Simulation summary

the second intermediate in the aqueous oxidation of the In-N bond of InCl2(H2O)-NH2 (a cluster model of InN) by Br2, 3 further explicit waters, etchant at 1 mol/L, multistep oxidation; at this point: with the bond whole and no new group other than water on the metal after the oxidant has split / ωB97M-V/SMD//B3LYP-D4 / In–N(leaving group) Wiberg bond index: 0.29 / IAO atomic charge at the In centre: 1.31 e / IAO atomic charge on the departing N atom: -0.69 e